DFT results

Within r2SCAN+rVV10, an isolated slab with 6 metal-atom layers built from bulk P21/c ZrO2 in the (010) orientation (with 1 × (O replaced by NH) on each face per 27 Å² cell) (remark: not checked against measurements) is found to have a magnitude of the lateral cation–anion polar displacement at the film's mid-thickness of 0.043 angstrom and an abs. OOP polar displacement, cations vs. anions, film center of 0.000 angstrom.

a t-HfO2 (100) slab in vacuum (P42/nmc, 8 cation layers) (indexed on a 3.6 × 3.6 × 5.2 Å cell, with 1 H2O taken up on each face per 37 Å² cell) was studied in r2SCAN+rVV10 (remark: not checked against measurements; it may have no barrier to the lower form; only metastable), where its magnitude of the lateral cation–anion polar displacement at the film's mid-thickness equals 0.024 angstrom and its abs. OOP polar displacement, cations vs. anions, film center equals 0.003 angstrom.

a free-standing rutile (P42/mnm) TiO2(100) slab with 6 cation layers (2×2 cell, with 1 × (O replaced by 2 F) on each face per 54 Å² cell) was studied in r2SCAN+rVV10 (remark: not checked against measurements), where its magnitude of the lateral cation–anion polar displacement at the film's mid-thickness equals 0.045 angstrom and its abs. OOP polar displacement, cations vs. anions, film center equals 0.000 angstrom.

Within r2SCAN+rVV10, a free-standing (110) film of 5 cation layers cut from zinc blende (F-43m) GaN (indexed on a 4.5 × 4.5 × 4.5 Å cell, bare) (remark: not checked against measurements) is found to have a magnitude of the lateral cation–anion polar displacement at the film's mid-thickness of 0.046 angstrom and an abs. OOP polar displacement, cations vs. anions, film center of 0.000 angstrom.

Within r2SCAN+rVV10, a t-Hf0.5Zr0.5O2 (112) slab in vacuum (P42/nmc, 8 cation layers) (indexed on a 3.6 × 3.6 × 5.2 Å cell, Hf and Zr in alternate planes, with 1 × (O added as a peroxide) on each face per 37 Å² cell) (remark: not checked against measurements) is found to have a magnitude of the lateral cation–anion polar displacement at the film's mid-thickness of 0.036 angstrom and an abs. OOP polar displacement, cations vs. anions, film center of 0.000 angstrom.